First-principles data

With r²SCAN+U, we obtain for ZnFeTi(PO4)3 (R3c) a mean vibrational wavenumber of the Zn sublattice of 131 cm-1, a mean vibrational wavenumber of the Fe sublattice of 267 cm-1, a mean vibrational wavenumber of the Ti sublattice of 335 cm-1, a mean vibrational wavenumber of the P sublattice of 644 cm-1 and a mean vibrational wavenumber of the O sublattice of 509 cm-1.